Calculated properties

Within Boltzmann equation in r2SCAN, zircon-type ScVO4 in I41/amd is found to have a relative coherence contribution to the lattice thermal conductivity at 300 K (BTE, r2SCAN) of 19.40 %, a ratio of largest to smallest principal lattice thermal conductivity at 300 K from the phonon Boltzmann equation at the r²SCAN level of 1.04, a r2SCAN BTE phonon thermal conductivity κph in the direction of poorest heat conduction at 300 K of 3.79 W/mK, an average frequency-normalised phonon linewidth at 300 K (Boltzmann transport, r2SCAN) of 3.95 % and a directionally averaged lattice thermal conductivity κL at 300 K from the r2SCAN phonon BTE of 3.90 W/mK.